Simulation summary

According to r2SCAN, the (1 0 0) facet of MgPtNbO6 (P4_2nm, #102) (terminated by 3 O over MgPtNb) has a tensile surface stress τ averaged over in-plane directions of 0.5 N/m.

At the DD-RSH-CAM level, the Si_Ga defect in BaGaAlTe4 (P4/nbm, #125) shows an ε(0/+) − E_v of 1.90 eV and an E_c − ε(0/+) of 0.10 eV.

At the DD-RSH-CAM level, the Mo_As defect in enargite (Cu3AsS4) shows an ε(0/+) − E_v of 0.93 eV and an E_c − ε(0/+) of 0.20 eV.

At the r2SCAN with HSE06 band edges level, the Mn_Ta defect in titanite-type CaAlTaO5 shows a number of unpaired electrons in the -1 charge state of 3, a number of unpaired electrons in the -2 charge state of 4 and a number of unpaired electrons in the -3 charge state of 5.